{"compound": "CaCuIn5", "space_group": "P4/mmm", "method": "r2SCAN", "bulk modulus [GPa]": 52}
{"compound": "BN2Zr4", "space_group": "C2/m", "method": "r2SCAN", "net magnetic moment [μB per atom]": 0.0}